DFT results

## Pca2_1 Hf0.5Zr0.5O2 (001) slab in vacuum (8 cation layers), polar c axis, alternating Hf/Zr planes, 1 × (F⁻ added to the positive face, O → F on the negative face) per 26 Å² surface cell
one-shot HSE06 on r²SCAN+rVV10 orbitals and geometries results
remark: not checked against measurements; the k-mesh can miss a band edge
EA (bulk band edge, positive polar face): 1.72 eV
bulk-based EA of the negatively polarized surface: 2.50 eV

## Pca2_1 HfO2 (011) slab in vacuum (8 cation layers), polar axis along c, 5 H2O adsorbed on each surface per 37 Å² cell
one-shot HSE06 on r²SCAN+rVV10 orbitals and geometries results
remark: not checked against measurements; some molecules are loosely bound and turn easily; sensitive to the arrangement of H; the k-mesh can miss a band edge
EA (bulk band edge, positive polar face): -0.51 eV
bulk-based EA of the negatively polarized surface: 1.99 eV

## T-phase (P42/nmc) ZrO2 (100) film with 8 layers of metal ions and vacuum on both sides, indices based on a 3.6 × 3.6 × 5.2 Å unit cell, F substituted for 3 O per 37 Å² on each face, 2 F per O removed
one-shot HSE06 on r²SCAN+rVV10 orbitals and geometries results
remark: not checked against measurements; it may have no barrier to the lower form; only metastable; the k-mesh can miss a band edge
bulk-based electron affinity of the surface with the higher vacuum level: 4.89 eV
Eea relative to the bulk conduction-band edge (face with the lower vacuum energy): 4.77 eV